When YNiSb (F-43m) is calculated with HSE06, the electronic permittivity is 15.0, the refractive index is 3.87, the birefringence is 0.000, the reflectance below the gap is 0.348 and the electronic polarisability is 12.5 Å³ per formula unit.
We ran r2SCAN+rVV10 on Ba₅P₄ (Pnma, #62) (remark: without LO-TO splitting) and found that its highest zone-center phonon is 368 cm-1.
When Ba₅Bi₂O₂ (C2/m, #12) is calculated with r2SCAN + spin-orbit coupling (remark: The undoped crystal's own electrons and holes change the coefficient by 10 μV/K or more up to 10¹⁹ per cm³ at 900 K, and the second set's often at heavier doping and lower temperature too. Those values hang on the gap, and on giving electrons and holes the same relaxation time. r2SCAN usually makes a gap too narrow. HSE06 gives these bands a gap of 1.11 eV), the undoped Seebeck coefficient (best conducting, 600 K) is -220 μV/K, the undoped Seebeck coefficient (best conducting, 900 K) is -240 μV/K, the undoped Seebeck coefficient (second, 600 K) is -331 μV/K, the undoped Seebeck coefficient (second, 900 K) is -245 μV/K, the undoped Seebeck coefficient (third, 600 K) is -16 μV/K and the undoped Seebeck coefficient (third, 900 K) is -237 μV/K.
We ran r2SCAN on Li2TaO3 (Immm) and found that its rms displacement at 298 K (O, a) is 0.070 Å, its rms displacement at 298 K (O, b) is 0.068 Å and its rms displacement at 298 K (O, c) is 0.086 Å.